DFT results

Formula & System & Functional & IP [eV] \\
\hline
zinc selenide & (10-10)-cut slab, about 14 Å thick & HSE06@PBE & 6.31 \\